First-principles data

1. Ga₂GeLaSi (P3m1): BEEF-vdW (remark: doubtful: it includes the strain energy of another functional's geometry) mixing energy relative to LaGa₂Ge₂ and LaGa₂Si₂ in the P-3m1 structure 0.667 meV per atom